Computed values

stepped (000-1) surface of 4H-SiC (bilayer step height), all other surface sites capped by H, reaction SiHCl3(g) → SiCl3* + H* (dissociative adsorption; SiCl3 goes to the C atom and H to the Si atom) at an atom of a step's edge and a top atom bonded to it (bare Si and bare C), A = 2.62 nm² per surface cell / r²SCAN+rVV10 / R(Si-C) in the transition-state geometry, new bond 2.63 Å / R(H-Si) in the transition-state geometry, new bond 2.66 Å / transition-state interatomic distance of the Si–H bond broken in the reaction 1.47 Å / lower limit of the transition-state imaginary frequency 84 1/cm